Simulation summary

## Cs₂PbSb₂ (space group Ibam)
PET-OMat-S (machine-learned potential) results
formation energy: -0.3 eV per atom

## A15 Ta₃Ge
DFT-r2SCAN results
formation energy: -0.2 eV per atom

## KMgP (space group P4/nmm)
DFT-PBEsol results
formation energy: -0.7 eV per atom

## chalcopyrite AuInTe₂
MS1 results
formation energy: -0.3 eV per atom